We ran PET-OMat-S (machine-learned potential) on hexagonal MnSr$_{3}$N$_{3}$ (P6$_{3}$/m) (+0.5% biaxial strain parallel to (0001)) and found that its strain energy per atom is 0.163 meV atom⁻¹ and its average in-plane stress (σ$_{xx}$ + σ$_{yy}$)/2 (tensile > 0) is 0.255 GPa.
We ran r2SCAN on orthorhombic Al$_{8}$SiCN$_{4}$S$_{2}$ (Amm2) (-4.5% strain along [100], no Poisson relaxation) (remark: doubtful) and found that its strain energy per atom is 22.64 meV atom⁻¹.
When tetragonal ZnCdGe$_{2}$As$_{4}$ (I$\bar{4}$) (ε_[001] = +1.6%, uniaxial) is calculated with optPBE-vdW, the strain energy per atom is 0.982 meV atom⁻¹ and the uniaxial stress (+ tensile, − compressive) is 0.785 GPa.
When trigonal Bi$_{3}$ScSb$_{2}$Te$_{9}$ (P3m1) (ε_[11$\bar{2}$0] = +1%, uniaxial) is calculated with rev-vdW-DF2, the strain energy per atom is 0.485 meV atom⁻¹ and the uniaxial stress (+ tensile, − compressive) is 0.471 GPa.
When rhombohedral Ga$_{2}$In$_{2}$BAs$_{5}$ (R3m) (-4.5% biaxial strain parallel to (0001)) is calculated with GFN1-xTB (tight binding), the strain energy per atom is 32.61 meV atom⁻¹ and the average in-plane stress (σ$_{xx}$ + σ$_{yy}$)/2 (tensile > 0) is -5.360 GPa.
We ran rev-vdW-DF2 on trigonal ScGe$_{2}$SbTe$_{5}$ (P3m1) (+1% biaxial strain parallel to (0001)) and found that its strain energy per atom is 1.388 meV atom⁻¹ and its average in-plane stress (σ$_{xx}$ + σ$_{yy}$)/2 (tensile > 0) is 0.780 GPa.
When rhombohedral Mo$_{6}$Nb (R$\bar{3}$m) (biaxially strained by +2.4% in the (0001) plane, cell otherwise fixed) is calculated with MACE-MPA-0 (machine-learned potential), the strain energy per atom is 34.94 meV atom⁻¹ and the average in-plane stress (σ$_{xx}$ + σ$_{yy}$)/2 (tensile > 0) is 13.56 GPa.
When tetragonal CSi$_{7}$ (P$\bar{4}$m2) (ε_[110] = +3%, uniaxial) is calculated with MACE-MPA-0 (machine-learned potential), the strain energy per atom is 3.302 meV atom⁻¹ and the uniaxial stress (+ tensile, − compressive) is 2.070 GPa.
When orthorhombic Ni$_{4}$Ti$_{3}$Ge$_{4}$ (Immm) (biaxially strained by +1% in the (001) plane, cell otherwise fixed) is calculated with PET-OMat-S (machine-learned potential), the strain energy per atom is 2.941 meV atom⁻¹ and the average in-plane stress (σ$_{xx}$ + σ$_{yy}$)/2 (tensile > 0) is 3.291 GPa.
We ran PBEsol on trigonal Al$_{2}$YInN$_{4}$ (P3m1) (+3% biaxial strain parallel to (0001)) and found that its strain energy per atom is 15.78 meV atom⁻¹ and its average in-plane stress (σ$_{xx}$ + σ$_{yy}$)/2 (tensile > 0) is 5.980 GPa.
We ran PBEsol on hexagonal AlZnLa (P6$_{3}$mc) (+1.12% [11$\bar{2}$0]/[1$\bar{1}$00] shear strain) and found that its strain energy per atom is 0.367 meV atom⁻¹ and its σ$_{shear}$ is 0.467 GPa.
When monoclinic Sn$_{2}$HgZnCu$_{4}$Se$_{6}$Te$_{2}$ (Cm) (ε_[010] = +1.5%, uniaxial) is calculated with r2SCAN, the strain energy per atom is 0.966 meV atom⁻¹ and the uniaxial stress (+ tensile, − compressive) is 0.824 GPa.
When Ni5GeSi (P4/mmm) (-1% biaxial strain in the (110) plane) is calculated with PET-OMat-S (machine-learned potential), the strain energy per atom is 2.167 meV atom⁻¹ and the average in-plane stress (σ$_{xx}$ + σ$_{yy}$)/2 (tensile > 0) is -2.952 GPa.
We ran r2SCAN on Y2Pt6Al (C2/m) (+1.5% biaxial strain in the (001) plane, other dimensions held) (remark: doubtful) and found that its strain energy per atom is 10.05 meV atom⁻¹.
We ran PET-OMat-S (machine-learned potential) on orthorhombic Ga$_{2}$Pd$_{2}$PtLa (Cmmm) (biaxially strained by -3.6% in the (010) plane, cell otherwise fixed) and found that its strain energy per atom is 46.26 meV atom⁻¹ and its average in-plane stress (σ$_{xx}$ + σ$_{yy}$)/2 (tensile > 0) is -12.13 GPa.
We ran SevenNet-l3i5+D3(BJ) (machine-learned potential) on C12H8O4S4 (C2221) (+2.4% biaxial strain in the (001) plane) and found that its strain energy per atom is 1.619 meV atom⁻¹ and its average in-plane stress (σ$_{xx}$ + σ$_{yy}$)/2 (tensile > 0) is 0.852 GPa.